initially clean amorphous HfO2 in which O is replaced by 2 F, 7.5 per square nanometre, recoil ejection of HfF5 from the surface, kick along the outward normal to the group HfF5 as a whole with ligands that it shared with its neighbours, which has 2 Hf-F and 4 F-Hf bonds to the surface and whose Hf lies 1.82 Å below the highest atom, 1.19 nm² cell at 0 K, one trajectory after a recoil of 16.5 eV; r2SCAN molecular dynamics (remark: may be off, as the trajectory didn't conserve energy well; a learned potential made the glass); potential energy change ΔV at 144.4 fs along the trajectory: 7.91 eV; potential energy change ΔV at 170.65 fs along the trajectory: 8.73 eV; potential energy change ΔV at 196.11 fs along the trajectory: 8.92 eV; potential energy change ΔV at 224.36 fs along the trajectory: 8.87 eV
Br/Si(100)-(2×1) (two Br per dimer, one on each atom), one impact of a neutral 75 eV Ar atom, incident along the normal, aimed at a point 0.1 Å from the highest Si atom, on a line that passes 0.77 Å from Br 2.1 Å above the top and 0.10 Å from Si at the top, slab at 0 K, depths below the host's highest atom, negative above it; r2SCAN molecular dynamics (remark: the total energy wasn't well conserved; one trajectory, not a mean); potential energy change ΔV at 0.7 fs along the trajectory: -0.01 eV; potential energy change ΔV at 4.1 fs along the trajectory: 0.04 eV; potential energy change ΔV at 7.5 fs along the trajectory: 0.73 eV; potential energy change ΔV at 11 fs along the trajectory: 5.32 eV; potential energy change ΔV at 14.7 fs along the trajectory: 23.87 eV; potential energy change ΔV at 17.4 fs along the trajectory: 35.14 eV